DFT results

We ran r²SCAN on La3Sn7 on 3C-SiC(001) and found that its interface energy is 1.75 J/m².
When NiSi2/Si(001), with Al segregated at the interface is calculated with r²SCAN, the interface energy is 0.31 J/m².
When ScSi/InAs(110) is calculated with r²SCAN, the interface energy is -0.36 J/m².
When TiRe/AlGaSb2(001) is calculated with r²SCAN, the interface energy is 0.54 J/m².